Computed values

(2×1) dimer reconstruction of silicon (100) bearing one chemisorbed hydrogen atom on each dimer atom, reaction Si-H* + SiH3(NSi2H6) → Si-SiH3* + disilazane (ligand exchange on a hydrogen-ended surface), 1.18 nm² cell by r2SCAN+rVV10 => zero-point energy correction to the activation barrier from the adsorbed state 0.05 eV, zero-point energy of the transition state relative to that of the isolated reactants 0.08 eV, zero-point correction to the adsorption energy of the unreacted molecule 0.03 eV, ZPE(separated products) − ZPE(separated reactants) 0.03 eV